{"compound": "PtZrHfSe6", "space_group": "Cm", "system": "point defect Cr_Pt, 16.7% Cr", "method": "r2SCAN+rVV10", "remark": "doubtful: the moment doesn't fit the electron count, so bands are partly filled on this k-mesh", "total spin magnetic moment of the cell [μ_B]": 2.922, "highest spin magnetic moment among all atomic sites [μ_B]": 2.936}
{"compound": "GeGa2O4", "space_group": "Ama2", "system": "point defect H_O (site 1 of 3), 1 in 24", "method": "DFT-PBEsol", "total spin magnetic moment of the cell [μ_B]": 1, "highest spin magnetic moment among all atomic sites [μ_B]": 0.070}
{"compound": "Ruddlesden-Popper ZrBa2O4", "space_group": "I4/mmm", "system": "point defect In_Zr, 1 in 5", "method": "r2SCAN+D3(BJ)", "total spin magnetic moment of the cell [μ_B]": 0.987, "highest spin magnetic moment among all atomic sites [μ_B]": 0.155}
{"compound": "MgCsI3", "space_group": "P6_3/mmc", "system": "point defect S_I, 1 in 18", "method": "DFT (r2SCAN)", "total spin magnetic moment of the cell [μ_B]": 0.998, "highest spin magnetic moment among all atomic sites [μ_B]": 0.484}
{"compound": "Ca2RuH6", "space_group": "Fm-3m", "system": "Li substituting for Ca, 1 in 8", "method": "DFT (LDA)", "total spin magnetic moment of the cell [μ_B]": 1, "highest spin magnetic moment among all atomic sites [μ_B]": 0.223}
{"compound": "VSb2Se4", "space_group": "C2/m", "system": "neutral Sb vacancy (site 1 of 2), 28-atom cell", "method": "r2SCAN+rVV10", "total spin magnetic moment of the cell [μ_B]": 9, "highest spin magnetic moment among all atomic sites [μ_B]": 2.469}
{"compound": "Mg2HfSnO6", "space_group": "R3", "system": "neutral Sn vacancy, 40-atom cell", "method": "optB88-vdW", "total spin magnetic moment of the cell [μ_B]": 4, "highest spin magnetic moment among all atomic sites [μ_B]": 0.570}
{"compound": "SnTiSc2N", "space_group": "P4/mmm", "system": "point defect Fe_Sn, 12.5% Fe", "method": "SCAN+rVV10", "remark": "doubtful", "total spin magnetic moment of the cell [μ_B]": 2.006}
{"compound": "hexagonal HgO", "system": "point defect Co_Hg, 16.7% Co", "method": "vdW-DF-C09", "remark": "doubtful: the moment doesn't fit the electron count, so bands are partly filled on this k-mesh", "total spin magnetic moment of the cell [μ_B]": 3.16, "highest spin magnetic moment among all atomic sites [μ_B]": 2.539}
{"compound": "In3Ga5P6As2", "space_group": "R3m", "system": "neutral In vacancy (site 2 of 3), 48-atom cell", "method": "MS-PBEl", "remark": "doubtful", "total spin magnetic moment of the cell [μ_B]": 1}
{"compound": "Sr2CeIrO6", "space_group": "P21/c", "system": "neutral Ce vacancy, 40-atom cell", "method": "HSE12s", "total spin magnetic moment of the cell [μ_B]": 8, "highest spin magnetic moment among all atomic sites [μ_B]": 1.296}
{"compound": "NbPt2", "space_group": "Immm", "system": "Cr substituting for Nb, 1 in 9", "method": "hybrid DFT (HSE06)", "remark": "doubtful", "total spin magnetic moment of the cell [μ_B]": 1.931}
{"compound": "CaF2", "space_group": "P-62m", "system": "neutral point defect v_F (4-fold site), 54-atom cell", "method": "AK13", "total spin magnetic moment of the cell [μ_B]": 0.999, "highest spin magnetic moment among all atomic sites [μ_B]": 0.068}
{"compound": "CuAu-ordered InCuS2", "system": "point defect Fe_In, 1 in 8", "method": "BEEF-vdW", "remark": "doubtful: the moment doesn't fit the electron count, so bands are partly filled on this k-mesh", "total spin magnetic moment of the cell [μ_B]": 4.734, "highest spin magnetic moment among all atomic sites [μ_B]": 3.382}
{"compound": "LaK2RbI6", "space_group": "R3", "system": "neutral point defect v_K (site 2 of 2), 30-atom cell", "method": "r2SCAN+D4", "total spin magnetic moment of the cell [μ_B]": 0.999, "highest spin magnetic moment among all atomic sites [μ_B]": 0.118}
{"compound": "ordered WS0.25Te1.75", "space_group": "P3m1", "system": "neutral point defect v_Te (site 3 of 7), 36-atom cell", "method": "DFT (LDA)", "total spin magnetic moment of the cell [μ_B]": 0.000, "highest spin magnetic moment among all atomic sites [μ_B]": 0.000}
{"compound": "ZnSnCdO3", "space_group": "P2_1/m", "system": "point defect Cu_Zn, 1 in 4", "method": "OFR2", "total spin magnetic moment of the cell [μ_B]": 1, "highest spin magnetic moment among all atomic sites [μ_B]": 0.560}
{"compound": "Ga2Zn3Se6", "space_group": "R3", "system": "neutral point defect v_Ga (site 2 of 2), 44-atom cell", "method": "r2SCAN+D4", "remark": "doubtful: the moment doesn't fit the electron count, so bands are partly filled on this k-mesh", "total spin magnetic moment of the cell [μ_B]": 1.493, "highest spin magnetic moment among all atomic sites [μ_B]": 0.289}
{"compound": "full-Heusler GaMnCo2", "system": "point defect Pd_Mn, 1 in 8", "method": "MS-PBEl", "remark": "doubtful", "total spin magnetic moment of the cell [μ_B]": 31.46}
{"compound": "PdRaO3", "space_group": "P6_3mc", "system": "point defect Cu_Pd, 1 in 6", "method": "PBEsol+SOC", "total spin magnetic moment of the cell [μ_B]": 1.044, "highest spin magnetic moment among all atomic sites [μ_B]": 0.427, "maximum magnitude of the site-projected orbital moment [μ_B]": 0.044}
{"compound": "β-SiC", "system": "point defect Re_Si, 1 in 27", "method": "DFT (LDA)", "remark": "doubtful: the moment doesn't fit the electron count, so bands are partly filled on this k-mesh", "total spin magnetic moment of the cell [μ_B]": 1.447, "highest spin magnetic moment among all atomic sites [μ_B]": 0.880}
{"compound": "CaRuO4", "space_group": "I41/amd", "system": "neutral Ca interstitial, 48-atom cell", "method": "DFT (r2SCAN)", "total spin magnetic moment of the cell [μ_B]": 0.000, "highest spin magnetic moment among all atomic sites [μ_B]": 0.884}
{"compound": "Mg3BN3", "space_group": "P4/mmm", "system": "point defect Au_Mg (5-fold site), 1 in 24", "method": "r2SCAN+rVV10", "remark": "doubtful", "total spin magnetic moment of the cell [μ_B]": 1}
{"compound": "Ag6TeO6", "space_group": "R-3", "system": "neutral Ag vacancy, 26-atom cell", "method": "optB88-vdW", "remark": "doubtful: the moment doesn't fit the electron count, so bands are partly filled on this k-mesh", "total spin magnetic moment of the cell [μ_B]": 0.526, "highest spin magnetic moment among all atomic sites [μ_B]": 0.039}